DFT results

Li2CdSiS4 (space group Pmn21) by DFT (r2SCAN) -> E_hull 0.0 meV atom⁻¹, cohesive energy (E_coh) 3.73 eV/atom, ρ_calc 2.84 g/cc [observed: density 2.88 g/cm³ (orthorhombic, X-ray density)]
EuMoO4 (space group I41/a) by DFT (r2SCAN) -> Mo–O nearest-neighbor distance 1.79 Å, Eu–O nearest-neighbor distance 2.52 Å
BaY6Si3B6O24F2 (space group P3m1) by DFT (r2SCAN) (remark: signs depend on the cell's orientation) -> bare electronic contribution to r33 -1.48 pm/V, bare electronic contribution to r51 0.74 pm/V, bare electronic contribution to r13 0.71 pm/V, bare electronic contribution to r22 -0.15 pm/V
AgCdAlTe3 (space group Cm) by r2SCAN and r2SCAN+rVV10 (remark: signs depend on the cell's orientation) -> ionic Pockels coefficient r11 -0.54 pm/V, ionic Pockels coefficient r33 0.55 pm/V, ionic Pockels coefficient r31 0.77 pm/V, ionic Pockels coefficient r53 0.60 pm/V, ionic Pockels coefficient r21 0.35 pm/V, ionic Pockels coefficient r62 0.11 pm/V